DFT results

| crystal | symmetry | system | theory | remark | result |
|---|---|---|---|---|---|
| 2H-WSSe | P63mc | sheet, 2 layers | r2SCAN+D3(BJ) | - | cleavage energy 0.52 J/m2 |
| ZnSnI5Br | - | two-dimensional structure | PET-OMAD-S (machine-learned potential) | doubtful: the cell and its end members may not have kept one structure | energy of mixing from ZnSnBr6 and ZnSnI6 as such sheets 2.326 meV/atom |